First-principles data

compound & space group & case & theory & result \\
\hline
Hf3PdNiSi3 & Amm2 & neutral Si-on-Pd antisite, 48-atom cell & r²SCAN & density of states within about 0.4 eV of the Fermi level 0.393 states/eV per atom \\
tetragonal La2Pt3Al4Sn & P-4m2 & neutral antisite Al on the Pt sublattice (4-fold site), 30-atom host supercell & r²SCAN & density of states within about 0.4 eV of the Fermi level 0.503 states/eV per atom \\
MgCd3SeSTe2 & Cm & - & r²SCAN & computed band gap 1.34 eV \\
tetragonal LiSr2AgO4 & P4/mmm & neutral native O interstitial, 32-atom host supercell & r²SCAN+D3(BJ)-ATM & computed widest gap near the Fermi level 1.149 eV; computed gap between filled and empty levels 1.149 eV \\